Calculated properties

1. m-hafnium oxide, Mg substituting for Hf paired with W substituting for Hf (Mg_Hf–W_Hf), charge +1, spin 1/2, about C1 symmetry, nucleus: O with 1 Mg at 2.16 Å and 2 Hf at 2.17 to 2.24 Å, with the most spin: r²SCAN on HSE06 geometries (remark: this charge is never the stable one; in a test radical the isotropic part was over 25% off the all-electron value) ¹⁷O hyperfine coupling (Axx + Ayy + Azz)/3 -92.0 MHz, electron–nuclear dipolar coupling constant T for ¹⁷O (A∥ = A_iso + 2T) -118 MHz
2. cobalt in P63/mmc, hexagonal, (6-1-50) facet, miscut from (10-10), no reconstruction, short first interlayer spacing on the terrace, lowest-energy step-edge termination (PBEsol), minimum coordination number 7 at Co: RPBE on rescaled PBEsol geometries (remark: not checked against measurements) surface energy per unit area 2.1 J m⁻² [lab value: Co (Fm-3m): mean surface energy 2.282 J/m² (high temperature, near melting point)]
3. the reaction Hf(NH2)Cl2* → Hf(HCl)(NH)Cl* on Hf/N-terminated HfN(100): RPBE//rev-vdW-DF2 (remark: this method puts whole depositions too far uphill) ΔrE for separately adsorbed species 1.90 eV
4. zircon-type hafnium silicate, vanadium substituting for Hf, charge -1, spin 1, about Cs symmetry, nucleus: Si with 4 O at 1.62 to 1.63 Å, 2.85 Å from the atom with the most spin: HSE06 hybrid DFT N↑ − N↓ in the atom's Voronoi cell 0.000 electrons